First-principles data

At the AM05 level, Sr2In2Bi in Cmmm (remark: doubtful: it includes the strain energy of another functional's geometry) shows a ΔE_f of -0.52 eV atom⁻¹.
At the evGW0@r²SCAN level, MoH3F3 in R3m shows a computed VBM–CBM gap of 5.30 eV.